Simulation summary

Formula & Symmetry & lab value & Theory & ΔHf [eV per atom] \\
\hline
PaNi2OsBe2 & Cmmm & - & LDA & -0.44 \\
YCuSn & #194 & - & r2SCAN+rVV10 & -0.65 \\
YTaN2 & P63/mmc & - & r2SCAN+rVV10 & -1.72 \\
TeO3 & Cmcm & TeO3 (R-3c): formation enthalpy -83.6 kcal/mol & r2SCAN+rVV10 & -0.97 \\
DyScRu4Si2C2 & #38 & - & PBEsol & -0.59 \\
Ca8TeS7 & #225 & - & r2SCAN & -2.35 \\
Sr9In3O2 & #164 & - & r2SCAN & -1.11 \\
Ta8CoSi3 & #89 & - & PBEsol & -0.55 \\